Calculated properties

DFT-r2SCAN gives the neutral copper vacancy (site 3 of 3) in Ag2CaCu9 (#12) (36-atom supercell, elemental reference states) a formation energy of 1.11 eV. DFT-HSE06 gives an indium atom occupying an antimony lattice site in As2SbSn4 (#121) (substituted fraction x = 1/5) a substitutional energy of -0.28 eV. DD-r2SCANH gives B2K4LiNaP4 (#8) a theoretical band gap Eg of 3.21 eV. revTPSS predicts that a lithium atom occupying a palladium lattice site (site 2 of 2) in Pd3W (#139) (Li doping level: 16.7%) has a mean density of states in a window of roughly ±0.4 eV centred on EF of 0.734 states/eV per atom. DFT-HSE06 predicts that Pt substituting for Si in Ni3Si (Pm-3m) (1 in 8) (remark: doubtful: it includes the strain energy of another functional's geometry) has a substitutional energy of 3.01 eV. AM05 predicts that a cadmium atom occupying an iron lattice site in AlFeLa2O6 (#87) (substituted fraction x = 1/4) (remark: not the ground state) has a net spin magnetisation per cell of 14 Bohr magnetons and a largest single-site spin moment (m_max) of 3.931 Bohr magnetons. DFT-r2SCAN gives AgMo5(1 1 0) surface (#12) (film 7.7 angstroms in thickness) a theoretical band gap Eg of 0.00 eV. DFT-HSE06 gives the neutral hafnium vacancy (8-fold site) in Hf2Te3 (#148) (30-atom simulation cell) a mean density of states in a window of roughly ±0.4 eV centred on EF of 0.334 states/eV per atom. DFT-HSE06 gives half-Heusler LiZnAs (F-43m) a mean atomic volume of 17.4 Å3/atom. DFT-PBEsol gives In2Se6Ti3 (#12) a lattice parameter a of 6.137 Å, a cell length b of 10.64 Å and a unit-cell parameter c of 7.928 Å. DFT-PBEsol predicts that Co2Sc3Zn(1 0 1) surface (#123) (film 8.9 angstroms in thickness) has a work function φ of 3.58 eV. DFT-HSE06 predicts that a phosphorus atom occupying a sulfur lattice site (site 2 of 3) in HK3OS4W (#31) (substituted fraction x = 1/16) has a theoretical widest DOS gap near the Fermi level EF of 1.557 eV, a theoretical energy gap between occupied and unoccupied states of 1.557 eV and a net spin magnetisation per cell of 1 Bohr magnetons. DFT-PBEsol gives Sc substituting for Bi in La2BiO2 (I4/mmm) (1 in 5) a substitutional energy of 2.49 eV. DFT-HSE06 gives the neutral silver vacancy (next to 12 Ag) in Ag7Cr (#225) (32-atom cell, Cr-rich growth conditions) (remark: doubtful: it includes the strain energy of another functional's geometry) a formation energy of 0.89 eV. DFT (LDA) predicts that Cd2SeTe(1 0 0) surface (#129) (film 6.2 angstroms in thickness) (remark: doubtful) has a mean density of states in a window of roughly ±0.2 eV centred on EF of 0.428 states/eV per atom. DFT-r2SCAN gives the (101) surface of Ti5Mn4Fe (P4/mmm) (5.8 Å film) (remark: doubtful) an average nearest-neighbor distance of 2.560 Å, a film thickness (nucleus to nucleus) of 5.802 Å and a min. internuclear distance of 2.475 Å. DFT-r2SCAN gives Hf4RhZr(1 1 0) surface (#123) (film 4.5 angstroms in thickness) a work function φ of 3.92 eV. mBEEF predicts that monoclinic HfO2(1 0 0) surface (#14) (film 15.1 angstroms in thickness) (remark: doubtful: it includes the strain energy of another functional's geometry) has a surface energy of 1.69 J/m2. DFT-HSE06 gives a neutral Ru vacancy (site 1 of 3) in Y4Ru3Rh (P4/mmm) (32-atom cell, from the pure elements) (remark: doubtful: it includes the strain energy of another functional's geometry) a formation energy of 1.21 eV. r2SCAN+D3(BJ) gives a magnesium atom occupying a lithium lattice site in GeLi2O5V (#129) (Mg doping level: 12.5%) a net spin magnetisation per cell of 5 Bohr magnetons and a largest single-site spin moment (m_max) of 1.089 Bohr magnetons. DFT-HSE06 predicts that the neutral carbon vacancy (site 1 of 8) in C8Si7Ti (#8) (32-atom supercell, elemental reference states) (remark: doubtful: it includes the strain energy of another functional's geometry) has a formation energy of 4.67 eV. PET-OMAD-S (machine-learned potential) predicts that a tellurium atom occupying a phosphorus lattice site in AsHfPTi (#186) (substituted fraction x = 1/8) has a substitutional energy of 2.33 eV. DFT (LDA) gives AsOPTi6 (#8) a mean density of states in a window of roughly ±0.4 eV centred on EF of 0.718 states/eV per atom. DFT-HSE06 predicts that a (010) film of OZr2 (ca. 8 Å thick) has a work function φ of 3.76 eV.